Compound, System, Functional, ¹¹B Fermi contact term A_iso [MHz], A_dip(¹¹B) (A∥ = A_iso + 2A_dip) [MHz], ¹¹B nuclear quadrupole coupling eQV_zz/h [MHz], Site spin magnetisation (Voronoi-cell integration) [electrons]
c-BN, "nearest-neighbor Va_{B}–H_{i} pair, charge -1, spin 1/2, about Cs symmetry, nucleus: B with 4 N at 1.49 to 1.60 Å, 3.06 Å from the atom with the most spin, mean of 2 alike", DD-PBE0 on HSE06 geometries, -3.11, 0.63, -1.09, -0.002